With DFT-r2SCAN, we obtain for SnO2 (space group P42/mnm) with 1.04% of the O atoms replaced by Se (5.7×10²⁰ cm⁻³) (neutral dopants repeated periodically, r2SCAN lattice constants of the undoped host, site symmetry m (C_s), SOC neglected) (remark: not checked against measurements; another form is close in energy, and other methods may prefer it) a calculated mean energy of the lowest impurity band in the gap above the valence band edge of 0.17 eV, a calculated E_IB,bottom − E_V for the lowest impurity band in the gap of 0.12 eV, a calculated E_top − E_VBM of the lowest in-gap impurity band of 0.23 eV, a filling of the lowest impurity band in the gap of 100 %, a localization on Se of the lowest impurity band in the gap of 23 % and a projection onto Se's neighbours of the lowest-lying in-gap impurity band of 9 %.
Calculations on beta-Ga2O3 (C2/m) containing 3.2×10²¹ phosphorus atoms per cubic centimeter in place of 8.33% of its gallium atoms (periodically repeated neutral dopants, site with 4 O neighbors and point symmetry m, r2SCAN lattice constants of the pristine host, no SOC) with HSE06 on r²SCAN geometries (remark: not checked against measurements; another form is close in energy, and other methods may prefer it) yield a calculated mean energy of the lowest impurity band in the gap above the valence band edge of 0.07 eV, a calculated E_IB,bottom − E_V for the lowest impurity band in the gap of 0.02 eV, a calculated E_top − E_VBM of the lowest in-gap impurity band of 0.12 eV, a filling of the lowest impurity band in the gap of 100 %, a localization on P of the lowest impurity band in the gap of 1 % and a projection onto P's neighbours of the lowest-lying in-gap impurity band of 54 %.
Calculations on 3C-SiC (F-43m) with Ti on 6.25% of the C sites (3.0×10²¹ cm⁻³) (periodic array of neutral dopants, at the undoped r2SCAN lattice, site symmetry 3m, no spin-orbit coupling) with HSE06 on r²SCAN geometries (remark: not checked against measurements; the valence band edge is ill-defined) yield a calculated mean energy of the lowest impurity band in the gap above the valence band edge of 1.13 eV, a calculated E_IB,bottom − E_V for the lowest impurity band in the gap of 0.91 eV, a calculated E_top − E_VBM of the lowest in-gap impurity band of 1.42 eV, a filling of the lowest impurity band in the gap of 100 %, a localization on Ti of the lowest impurity band in the gap of 45 % and a projection onto Ti's neighbours of the lowest-lying in-gap impurity band of 23 %.